{"formula": "Al6GaP7", "sg": "Cm", "case": "neutral V_P (site 6 of 7), supercell size: 42 atoms", "xc": "LAK", "cell spin magnetic moment [μB]": 1, "maximum atom-resolved spin moment [μB]": 0.258}
{"formula": "Ga5AlSb6", "sg": "P3m1", "case": "neutral Sb vacancy (site 4 of 6), 36-atom cell", "xc": "PBE+D4", "remark": "doubtful", "cell spin magnetic moment [μB]": 0.333, "maximum atom-resolved spin moment [μB]": 0.066}
{"formula": "GeSiSn", "sg": "P3m1", "case": "As_Ge (site 4 of 4), As doping level: 8.33%", "xc": "PBEsol", "remark": "doubtful", "cell spin magnetic moment [μB]": 0.321, "maximum atom-resolved spin moment [μB]": 0.011}
{"formula": "Ge5SiN8", "sg": "Pm", "case": "In substituting for Ge (site 3 of 5), 20% In", "xc": "SCAN", "cell spin magnetic moment [μB]": 1, "maximum atom-resolved spin moment [μB]": 0.274}
{"formula": "sinoite (disilicon dinitride oxide)", "case": "neutral V_N, supercell size: 30 atoms", "xc": "PBEsol", "cell spin magnetic moment [μB]": 1, "maximum atom-resolved spin moment [μB]": 0.166}
{"formula": "wurtzite GaN", "sg": "P63mc", "case": "Ta substituting for Ga, under +0.75% of biaxial strain in the (0001) plane, 1 in 18", "xc": "r2SCAN", "remark": "doubtful: the moment doesn't fit the electron count, so bands are partly filled on this k-mesh", "cell spin magnetic moment [μB]": 1.482, "maximum atom-resolved spin moment [μB]": 0.474}
{"formula": "ordered Cd0.125Zn0.875S", "sg": "P3m1", "case": "P_S (site 3 of 8), P doping level: 4.17%", "xc": "r2SCAN", "remark": "doubtful", "cell spin magnetic moment [μB]": 0.191, "maximum atom-resolved spin moment [μB]": 0.028}
{"formula": "Sb2SSeI2", "sg": "Pmn21", "case": "Si substituting for Sb (5-fold site), 1 in 8", "xc": "PBE+D3(BJ)", "cell spin magnetic moment [μB]": 1, "maximum atom-resolved spin moment [μB]": 0.201}
{"formula": "CdMgO3Zn", "sg": "Imm2", "case": "Cu_Cd, 1 out of 5", "xc": "PBE+D3(BJ)", "cell spin magnetic moment [μB]": 1, "maximum atom-resolved spin moment [μB]": 0.709}
{"formula": "ordered In0.5Al0.5N", "sg": "P3m1", "case": "Pb_In (site 3 of 3), 1 out of 9", "xc": "PBEsol", "cell spin magnetic moment [μB]": 0.920, "maximum atom-resolved spin moment [μB]": 0.211}
{"formula": "cotunnite-type barium hydride", "case": "Y_Ba, 1 out of 8", "xc": "PBEsol", "remark": "doubtful: the moment doesn't fit the electron count, so bands are partly filled on this k-mesh", "cell spin magnetic moment [μB]": 0.702, "maximum atom-resolved spin moment [μB]": 0.038}
{"formula": "cadmium telluride", "case": "Mn_Cd, 1 out of 16", "xc": "PBEsol", "cell spin magnetic moment [μB]": 5.003, "maximum atom-resolved spin moment [μB]": 4.147}
{"formula": "AlBN2", "sg": "R3m", "case": "neutral V_Al, supercell size: 28 atoms", "xc": "r2SCAN", "cell spin magnetic moment [μB]": 3}
{"formula": "α-quartz silica", "case": "N_O, 1 out of 18", "xc": "mBJ", "cell spin magnetic moment [μB]": 1, "maximum atom-resolved spin moment [μB]": 0.608}
{"formula": "Al5P4As", "sg": "R3m", "case": "neutral P vacancy (site 1 of 4), 30-atom cell", "xc": "PBEsol+D3", "remark": "doubtful", "cell spin magnetic moment [μB]": 0.333, "maximum atom-resolved spin moment [μB]": 0.027}
{"formula": "rock-salt sodium bromide", "case": "S_Br, 1 out of 16", "xc": "r2SCAN+rVV10", "cell spin magnetic moment [μB]": 1, "maximum atom-resolved spin moment [μB]": 0.487}